Simulation summary

r²SCAN+rVV10 predicts that Ba3GeS5 (I4/mcm) has an elastic constant (C11) of 67.2 GPa, an elastic constant (C12) of 24.4 GPa, an elastic constant (C13) of 36.0 GPa, an elastic constant (C33) of 75.8 GPa, an elastic constant (C44) of 37.6 GPa and an elastic constant (C66) of 25.9 GPa.
r2SCAN gives Y7Au2S2 (yttrium gold sulfide) (#44) a bulk modulus of 67 GPa.
r²SCAN+rVV10 gives the 119Sn Mössbauer parameters of Sr3AuSn3Bi2 intermetallic (#189) an isomer shift against CaSnO3 or SnO2 (Sn) of 2.51 mm/s, a quadrupole splitting (Sn) of -0.83 mm/s, a field gradient Vzz (Sn) of 9.55 ×10²¹ V/m² and a field gradient's asymmetry (Sn) of 0.58.
r2SCAN gives SmAuAs2 (samarium gold arsenide) (#64) a unscreened plasma energy of free electrons of 3.47 eV, a least unscreened plasma energy over polarisations of 1.14 eV, a lowest plasmon of 14.89 eV, a sunlight absorbed by an opaque piece of 48 %, a daylight through a 10 nm film of 21 % and a width of hyperbolic range of 0.53 eV.